Simulation summary

| compound | symmetry | system | method | remark | E_surf [J/m^2] |
|---|---|---|---|---|---|
| FeCoNi2B2 | #42 | (1 1 0) surface, film thickness 5.4 Å | LDA | doubtful: it includes the strain energy of another functional's geometry | 3.35 |
| NaCl-type ScSb | - | (0 0 1) surface, film thickness 8.8 Å | PET-OMAD-S (machine-learned potential) | - | 0.64 |
| WMo2 | #69 | (0 0 1) surface, film thickness 6.7 Å | PBEsol | - | 3.26 |
| GeSi2N4 | #11 | (0 1 0) surface, film thickness 5.9 Å | PET-OMat-S (machine-learned potential) | - | 2.33 |
| TiTaNbC3 | #44 | (0 1 0) surface, film thickness 4.4 Å | r2SCAN | doubtful: it includes the strain energy of another functional's geometry | 1.83 |
| NaMoO2 | #166 | (11-20) surface, film thickness 4.2 Å | PBEsol | - | 1.39 |
| B2 RuAl | - | (1 1 0) surface, film thickness 6.3 Å | SevenNet-0 (machine-learned potential) | - | 2.41 |
| TaNb2CN2 | #71 | (0 1 0) surface, film thickness 8.8 Å | PBE | doubtful: it includes the strain energy of another functional's geometry | 1.04 |